Simulation summary

With r²SCAN-D4//ωB97X-D3(BJ), we obtain for an intermediate of the gas-phase protolysis Ru(EtCp)(dmpd) + HI → Ru(EtCp)I + Hdmpd (singlet, whose only reacting bonds are the old Ru-C and the new H-C; Hdmpd: 2,4-dimethyl-1,3-pentadiene, dmpd: 2,4-dimethylpentadienyl) (remark: not checked against measurements) a H − H(separated reactants) at 298 K of -13.5 kJ mol⁻¹.